Task: estimate the transition-state theory on r2SCAN+rVV10 (no better than guessing on published processes) result for the initial uptake of bis(cyclopentadienyl)dihydridomolybdenum after the inhibitor aniline (100 Pa; a full layer wherever it stays) on TiN(100) (bare) versus OH-terminated a-SiO2 at 4.1 per nm² (partial pressure of the precursor: 10 Pa) (remark: this method missed its lab check on sticking probabilities; first steps on ideal surfaces, not a film's selectivity; one patch of a glass that a learned potential made; the slab has a lower form; this approach missed its lab check on selectivity; uptake on SiO2 may be too high; uptake on TiN(100) is rough).
Answer: log₁₀ of the uptake-rate ratio of TiN(100) to SiO2 at 350 °C -30.7